{"compound": "Bi3ZrNbO9", "space_group": "P21", "method": "r2SCAN", "average Bader volume of Bi [Å³]": 18.7, "average Bader volume of Zr [Å³]": 10.4, "average Bader volume of Nb [Å³]": 9.4, "average Bader volume of O [Å³]": 13.8}
{"compound": "FeMn₃Ta₄", "space_group": "Pmmm, #47", "method": "r2SCAN", "average Bader volume of Ta [Å³]": 14.5, "average Bader volume of Mn [Å³]": 13.8, "average Bader volume of Fe [Å³]": 13.9}
{"compound": "SnPt₃Tl₂S₆", "space_group": "P-3m1, #164", "method": "r2SCAN", "average Bader volume of Tl [Å³]": 29.4, "average Bader volume of Pt [Å³]": 19.2, "average Bader volume of Sn [Å³]": 15.7, "average Bader volume of S [Å³]": 24.8}
{"compound": "NiCaP₄O₁₂", "space_group": "C2/c, #15", "method": "r²SCAN+U", "average Bader volume of Ca [Å³]": 11.8, "average Bader volume of Ni [Å³]": 8.8, "average Bader volume of P [Å³]": 2.9, "average Bader volume of O [Å³]": 16.0}
{"compound": "Pt₃BaP", "space_group": "P4/nmm, #129", "method": "r2SCAN", "average Bader volume of Ba [Å³]": 21.4, "average Bader volume of Pt [Å³]": 20.7, "average Bader volume of P [Å³]": 14.1}
{"compound": "Ba4Rh3C5", "space_group": "C2/m", "method": "r2SCAN", "average Bader volume of Ba [Å³]": 27.1, "average Bader volume of Rh [Å³]": 24.0, "average Bader volume of C [Å³]": 15.1}
{"compound": "Ti3VIr2", "space_group": "P-3m1", "method": "r2SCAN", "average Bader volume of Ti [Å³]": 9.5, "average Bader volume of V [Å³]": 12.9, "average Bader volume of Ir [Å³]": 23.6}
{"compound": "Ce₅P₄S", "space_group": "Immm, #71", "method": "r2SCAN", "average Bader volume of Ce [Å³]": 21.3, "average Bader volume of P [Å³]": 31.0, "average Bader volume of S [Å³]": 28.7}
{"compound": "LaSc2Pt4Al", "space_group": "R-3m", "method": "r2SCAN", "average Bader volume of La [Å³]": 22.1, "average Bader volume of Sc [Å³]": 10.2, "average Bader volume of Pt [Å³]": 26.5, "average Bader volume of Al [Å³]": 5.9}
{"compound": "ThRbS₂F", "space_group": "P2₁/m, #11", "method": "r²SCAN+rVV10", "average Bader volume of Rb [Å³]": 28.1, "average Bader volume of Th [Å³]": 20.8, "average Bader volume of S [Å³]": 36.8, "average Bader volume of F [Å³]": 18.2}
{"compound": "CaTeO4", "space_group": "P21/c", "method": "r2SCAN", "average Bader volume of Ca [Å³]": 12.0, "average Bader volume of Te [Å³]": 8.7, "average Bader volume of O [Å³]": 14.1}
{"compound": "InZr₂Sc", "space_group": "P4/mmm, #123", "method": "r2SCAN", "average Bader volume of Sc [Å³]": 13.5, "average Bader volume of Zr [Å³]": 22.5, "average Bader volume of In [Å³]": 31.4}